## BaCdP2O7 [No. 2], Cs_Ba, on 1 of 4 sublattice sites
r2SCAN results
unit cell dimension a: 5.659 angstrom
b lattice parameter: 7.187 angstrom
c lattice constant: 7.810 angstrom
avg. dopant–NN distance (10 neighbors): 3.096 angstrom
change in cell volume per atom: 3.681 %

## Mg5AgIn4 [P4/mmm]
r2SCAN results
remark: doubtful
electronic density of states near the Fermi level (within about 0.4 eV): 0.317 states/eV per atom

## SrTiO3 [No. 11], (100) face, d_slab = 21.5 Å
PBEsol results
calculated bandgap energy: 3.3 eV
expt.: bulk SrTiO3 (Pm-3m): band gap = 3.2 eV (bulk)

## Ca4Ag2Ga [No. 166]
PBEsol results
lowest optical phonon frequency at Γ (imaginary shown as negative): 60.15 cm-1

## Co2Ni [I4/mmm], (110) surface, 3.4 Å film
PBEsol+DMFT results
largest persistent d-electron local moment in the paramagnet: 1.382 Bohr magnetons
largest equal-time local magnetic moment of any d shell: 1.788 Bohr magnetons
quasiparticle mass enhancement: 4.387

## HfTa2AlC4 [P1]
PBEsol results
formation energy per atom: -0.5 eV atom⁻¹

## NbWCr2 [No. 123], neutral v_Cr, pure-element reservoirs, 32-atom supercell
r2SCAN results
E_f: 2.4 eV

## Ba2EuReO6 [No. 225]
PBEsol results
remark: not the ground state
average volume per atom: 15 Å3/atom

## Bi4Sb2Se9 [No. 2]
rev-vdW-DF2 results
mixing enthalpy with respect to R-3m Bi2Se3 and R-3m Sb2Se3: -0.627 meV/atom

## YAgIn5 [P4/mmm], Al substituting for In (12-fold site), 10% Al
r2SCAN results
unit cell dimension a: 4.782 angstrom
c lattice constant: 7.355 angstrom
avg. dopant–NN distance (12 neighbors): 3.225 angstrom
change in cell volume per atom: -2.224 %

## EuVO4 [No. 88], (001) face, d_slab = 8.5 Å
r2SCAN results
magnetic moment per atom: 1.0 μ_B/atom

## Ti2WGe2 [No. 127]
HSE06 results
calculated bandgap energy: 0.0 eV